Compound, Symmetry, Functional, E_f [eV atom⁻¹]
Ti2PdN, P6_3/mmc, DFT (r2SCAN), -1.24